Simulation summary

With phonons alone in r²SCAN, at 300 K, we obtain for Zr2TlC (P63/mmc) a mean free path of electrons at 300 K in r2SCAN of 14.9 nm.
With phonons alone in r²SCAN, at 300 K, we obtain for HfPtAl (No. 189) a mean free path of electrons at 300 K in r2SCAN of 3.1 nm.